Calculated properties

At the r2SCAN on HSE06 geometries level, a cadmium–calcium defect pair (Cd_Ga–Ca_Ga) in hexagonal gallium(III) nitride (charge +1, spin 3/2, about C1 symmetry, nucleus: Ga with 4 N at 1.91 to 1.94 Å, 5.45 Å from the atom with the most spin) (remark: a state with opposed spins is lower; the ground state is unsure; the isotropic part lacks core polarization; in a test radical the isotropic part was over 25% off the all-electron value) shows an isotropic ⁶⁹Ga hyperfine coupling a of -32.4 MHz and an axial ⁶⁹Ga hyperfine coupling b (A∥ = a + 2b) of -0.43 MHz.